Calculated properties

Compound & Space group & Case & Theory & Remark & Result \\
\hline
rutile polymorph of TiO$_{2}$ & - & (100) film at -1% biaxial strain, space group Pnnm & G0W0@PBEsol on r2SCAN+rVV10 geometries & not checked against measurements & calculated energy gap 3.57 eV \\
tetragonal (P42/nmc) Hf0.5Zr0.5O2 with Ba on 3.12% of the cation sites and compensating vacancies on 1.56% of the O sites & - & clamped to the polar phase's (001) plane at +2% biaxial strain, in its own lowest orientation, one quasi-random Zr16Hf15BaO63 cell & HSE06 on r2SCAN+rVV10 geometries & not checked against measurements; the tetragonal cell is distorted, and is tetragonal only on average & calculated energy gap (counting any defect levels) 5.75 eV \\
charge-compensated Al/Ga co-doped polar orthorhombic ZrO$_{2}$ (Pca2_1) with Al on 6.25% and Ga on 6.25% of cation sites and vacancies on 3.12% of O sites & - & cell and ions relaxed to zero stress, single Zr$_{28}$Al$_{2}$Ga$_{2}$O$_{62}$ SQS cell & DFT-PBEsol & not checked against measurements; the polar phase is strongly distorted & calculated energy gap (counting any defect levels) 3.80 eV \\
an SnS-type monolayer of GeS & - & at -2% strain along the zigzag axis with the other axis held, relaxed from a polar start & HSE06 on r2SCAN+rVV10 geometries & not checked against measurements & calculated energy gap 2.33 eV \\
cubic zinc-blende AlN with 8.33% of the cations substituted by B & - & cell and ions relaxed to zero stress, single Al$_{44}$B$_{4}$N$_{48}$ SQS cell & DFT-PBEsol & the same calculation in HSE06 missed its lab check & calculated energy gap (counting any defect levels) 3.08 eV \\
t-Hf$_{0.5}$Zr$_{0.5}$O$_{2}$:Zn (P42/nmc) with 6.25% Zn on the cation sublattice and 3.12% charge-compensating V_O on the O sublattice & - & cell and ions relaxed to zero stress, single Hf$_{15}$Zr$_{15}$Zn$_{2}$O$_{62}$ SQS cell & DFT-r2SCAN & not checked against measurements & calculated energy gap (counting any defect levels) 4.52 eV \\
tetragonal (P42/nmc) ZrO2 with Ce on 12.5% of the cation sites & - & clamped to the polar phase's (111) plane at +2% biaxial strain, in its own lowest orientation, one quasi-random Zr28Ce4O64 cell & DFT (LDA) & not checked against measurements & calculated energy gap (counting any defect levels) 2.30 eV \\
rutile-based superlattice of TiO$_{2}$ and SnO$_{2}$ layered parallel to the (110) plane & - & 3 + 1 cation layers per period, relaxed at zero stress, P1 & HSE06 on r2SCAN+rVV10 geometries & not checked against measurements; the rutile cell can't hold a distortion that may lower it & calculated energy gap 3.63 eV \\
antipolar orthorhombic (Pbca) ZrO$_{2}$ with Si on 6.25% of cation sites and uncompensated O vacancies on 3.12% of O sites & - & cell and ions relaxed to zero stress, single Zr$_{30}$Si$_{2}$O$_{62}$ SQS cell & HSE06 on r2SCAN+rVV10 geometries & not checked against measurements & calculated energy gap (counting any defect levels) 1.87 eV \\
wurtzite Al$_{0.67}$Sc$_{0.33}$N with silicon substituted on 12.5% of cation sites and a compensating cation-vacancy concentration of 4.17% of cation sites & - & cell and ions relaxed to zero stress, single Al$_{24}$Sc$_{16}$Si$_{6}$N$_{48}$ SQS cell & HSE06 on r2SCAN+rVV10 geometries & this method missed its lab check & calculated energy gap (counting any defect levels) 3.53 eV \\
tetragonal (P42/nmc) HfO2 with Gd on 12.5% of the cation sites, Ce on 6.25% of the cation sites and compensating vacancies on 3.12% of the O sites & - & stress-free, one quasi-random Hf26Gd4Ce2O62 cell & DFT-HSE06 & not checked against measurements; the tetragonal cell is distorted, and is tetragonal only on average; 4f levels left out & calculated energy gap (counting any defect levels) 3.68 eV \\
ZrO$_{2}$:Gd,Si (antipolar Pbca, Gd = 12.5% of cations, Si = 6.25% of cations, compensating V_O = 3.12% of O sites) & - & cell and ions relaxed to zero stress, single Zr$_{26}$Gd$_{4}$Si$_{2}$O$_{62}$ SQS cell & HSE06 on r2SCAN+rVV10 geometries & not checked against measurements; 4f levels left out & calculated energy gap (counting any defect levels) 5.26 eV \\
Hf$_{0.5}$Zr$_{0.5}$O$_{2}$ in the tetragonal P42/nmc phase with 12.5% aluminum and 6.25% tungsten substitution on the cation sublattice & - & cell and ions relaxed to zero stress, single Hf$_{13}$Zr$_{13}$Al$_{4}$W$_{2}$O$_{64}$ SQS cell & DFT-HSE06 & not checked against measurements; the tetragonal cell is distorted, and is tetragonal only on average & calculated energy gap (counting any defect levels) 4.45 eV \\
monoclinic (P21/c) ZrO2 with Al on 18.8% of the cation sites and compensating vacancies on 4.69% of the O sites & - & stress-free, one quasi-random Zr26Al6O61 cell & r2SCAN+rVV10 & not checked against measurements & calculated energy gap (counting any defect levels) 4.08 eV \\
ZrO$_{2}$ in the tetragonal P42/nmc phase with 3.12% calcium and 3.12% molybdenum substitution on the cation sublattice & - & cell and ions relaxed to zero stress, single Zr$_{30}$CaMoO$_{64}$ SQS cell & DFT-HSE06 & not checked against measurements & calculated energy gap (counting any defect levels) 3.98 eV \\
polar Pca2₁ orthorhombic Hf$_{0.5}$Zr$_{0.5}$O$_{2}$ & - & (001) film, ε$_{xx}$ = ε$_{yy}$ = -2%, single SQS cell (Hf$_{16}$Zr$_{16}$O$_{64}$) & HSE06 on r2SCAN+rVV10 geometries & not checked against measurements & calculated energy gap 5.72 eV \\
(Zn, Zr)-codoped w-AlN with Zn on 25% and Zr on 25% of cation sites & - & cell and ions relaxed to zero stress, single Al$_{24}$Zn$_{12}$Zr$_{12}$N$_{48}$ SQS cell & DFT-HSE06 & this method missed its lab check & calculated energy gap (counting any defect levels) 2.87 eV \\
Ca-substituted polar orthorhombic HfO$_{2}$ with Ca on 3.12% of cation sites and 1.56% of the O sites vacant to compensate it & - & (111) layer under equibiaxial strain of -1%, one Hf$_{31}$CaO$_{63}$ special quasi-random cell, domain-wall-free switching with interchange of spacer and polar sublayers & HSE06 on r2SCAN+rVV10 geometries & the band's highest image may be no saddle & calculated energy gap (at the transition state) 5.59 eV \\
Hf$_{0.5}$Zr$_{0.5}$O$_{2}$:Sn (non-polar orthorhombic, Pbcn) with Sn at 6.25% of cation sites and 3.12% uncompensated vacancies on the O sites & - & cell and ions relaxed to zero stress, single Hf$_{15}$Zr$_{15}$Sn$_{2}$O$_{62}$ SQS cell & HSE06 on r2SCAN+rVV10 geometries & not checked against measurements & calculated energy gap (counting any defect levels) 2.52 eV \\
nonpolar layered hexagonal GaN with its layers kept flat and 16.7% of its cation sites taken by Sc in unbroken chains along c & - & Ga$_{40}$Sc$_{8}$N$_{48}$ supercell, zero stress & DFT (LDA) & the same calculation in HSE06 missed its lab check & calculated energy gap (counting any defect levels) 1.77 eV \\
Y-substituted Ga$_{0.75}$Sc$_{0.25}$N in the rocksalt structure (Y cation-site fraction 8.33%) & - & cell and ions relaxed to zero stress, single Ga$_{32}$Sc$_{12}$Y$_{4}$N$_{48}$ SQS cell & DFT (LDA) & the same calculation in HSE06 missed its lab check & calculated energy gap (counting any defect levels) 1.35 eV \\
P21/c monoclinic HfO$_{2}$ with 6.25% La and 3.12% Ce cation-site substitution and 1.56% compensating O-site vacancies & - & cell and ions relaxed to zero stress, single Hf$_{29}$La$_{2}$CeO$_{63}$ SQS cell & r2SCAN+rVV10 & not checked against measurements & calculated energy gap (counting any defect levels) 2.07 eV \\
Sc-substituted Pbca Hf$_{0.5}$Zr$_{0.5}$O$_{2}$ (antipolar orthorhombic), Sc/(all cations) = 18.8%, compensating O vacancy site fraction = 4.69% & - & cell and ions relaxed to zero stress, single Hf$_{13}$Zr$_{13}$Sc$_{6}$O$_{61}$ SQS cell & r2SCAN+rVV10 & not checked against measurements & calculated energy gap (counting any defect levels) 4.33 eV \\
monoclinic (P21/c) ZrO2 with Gd on 12.5% of the cation sites and compensating vacancies on 3.12% of the O sites & - & stress-free, one quasi-random Zr28Gd4O62 cell & DFT-HSE06 & not checked against measurements; 4f levels left out & calculated energy gap (counting any defect levels) 5.17 eV \\
anatase TiO2 with 1 Hf for Ti in 16 formula units & - & stress-free, space group P-4m2 & DD-PBE0 on r2SCAN+rVV10 geometries & not checked against measurements & calculated energy gap 3.55 eV \\
antiparallel SnS$_{2}$/GaSe heterobilayer with AbbA CbA stacking (SnS$_{2}$ on top) & - & stacking written from the bottom layer up, anion sites capitalized, lattice mismatch fully accommodated by strain & DFT (LDA) & not checked against measurements & calculated energy gap 0.57 eV \\
Sc-substituted Pbca Hf$_{0.5}$Zr$_{0.5}$O$_{2}$ (antipolar orthorhombic), Sc/(all cations) = 6.25%, compensating O vacancy site fraction = 1.56% & - & Hf$_{15}$Zr$_{15}$Sc$_{2}$O$_{63}$ SQS supercell, one configuration, matched to the polar phase's (111) plane at -1% biaxial strain, own lowest-energy orientation & HSE06 on r2SCAN+rVV10 geometries & not checked against measurements & calculated energy gap (counting any defect levels) 5.09 eV \\
Mg-substituted wurtzite ZnO (50% cation-site substitution) & - & cell and ions relaxed to zero stress, single Zn$_{24}$Mg$_{24}$O$_{48}$ SQS cell & DFT-HSE06 & this method missed its lab check & calculated energy gap (counting any defect levels) 3.67 eV \\
Ga-substituted polar orthorhombic Hf$_{0.5}$Zr$_{0.5}$O$_{2}$ with Ga on 6.25% of cation sites and 1.56% of the O sites vacant to compensate it & - & cell and ions relaxed to zero stress, single Hf$_{15}$Zr$_{15}$Ga$_{2}$O$_{63}$ SQS cell & DFT-HSE06 & not checked against measurements & calculated energy gap (counting any defect levels) 5.19 eV \\
triclinic I$_{4}$Ta & No. 2 & - & RPBE//rev-vdW-DF2 & on a k-mesh that can miss the band edges & calculated energy gap 0.49 eV \\
antipolar orthorhombic Pbca Hf$_{0.5}$Zr$_{0.5}$O$_{2}$ with a cerium cation fraction of 6.25% & - & Hf$_{15}$Zr$_{15}$Ce$_{2}$O$_{64}$ SQS supercell, one configuration, matched to the polar phase's (111) plane at +3% biaxial strain, own lowest-energy orientation & HSE06 on r2SCAN+rVV10 geometries & not checked against measurements & calculated energy gap (counting any defect levels) 3.81 eV \\
Ga-substituted wurtzite Al$_{0.75}$Sc$_{0.25}$N (8.33% cation-site substitution) & - & (0001) film, biaxial strain ε = +2%, one Al$_{32}$Sc$_{12}$Ga$_{4}$N$_{48}$ quasirandom cell, lowest-lying unconstrained +P to −P path found, 48 f.u. & HSE06 on r2SCAN+rVV10 geometries & - & calculated energy gap (at the transition state) 3.93 eV \\